Q: What does HSE06 give for YInN2 (Pna21)?
A: The electron complexity factor (HSE06) is 1, the HSE06 conduction-band effective mass in the light-mass direction is 0.38 m0, the effective mass m* of electrons along the axis of largest mass from the HSE06 hybrid functional is 0.38 m0, the smallest HSE06 direct gap between the first and second conduction bands near the band edge is 1.73 eV, the assured electron complexity factor (HSE06) is 1 and the assured electron DOS mass mde calculated with the HSE06 hybrid functional is 0.37 m0.